- magnesium ultraphosphate (MgP₄O₁₁) in P2₁/c, no. 14: HSE06 hybrid DFT calculated least direct gap 7.32 eV, calculated band gap with spin-orbit coupling 7.30 eV
- NaPmS₂ in R-3m, no. 166: HSE06 hybrid DFT (remark: 4f levels left out) calculated least direct gap 3.79 eV